Cs1 Rb1 S1 [P4_2/mmc, #131] by MN15-L => hole mass (harmonic mean over directions) 2.244 m_e
F4 S3 Se1 Zn4 [P1, #1] by GGA-PBEsol (remark: doubtful) => hole mass (harmonic mean over directions) 4.121 m_e
Li2 Na1 P1 [Fm-3m, #225] by LMBJ => hole mass (harmonic mean over directions) 0.498 m_e
As2 O1 S1 Se1 [P1, #1] by rVV10 => hole mass (harmonic mean over directions) 0.347 m_e, shear modulus (Hill average) 11.16 GPa, Young's modulus (Hill average) 28.23 GPa, highest zone-centre vibration of the computed cell 656.6 cm⁻¹, Poisson's ratio (Hill average) 0.266
Ba2 Cu2 S1 Se2 [C2/m, #12] by GGA-PBEsol (remark: doubtful) => hole mass (harmonic mean over directions) 0.538 m_e
Mg2 Pb1 Se4 Zn1 [I-42m, #121] by r²SCAN => hole mass (harmonic mean over directions) 0.756 m_e
Be1 Te2 Zn1 [I-42d, #122] by LDA => hole mass (harmonic mean over directions) 0.253 m_e
As5 Ga1 Sb4 [Cm, #8] by LDA => hole mass (harmonic mean over directions) 0.335 m_e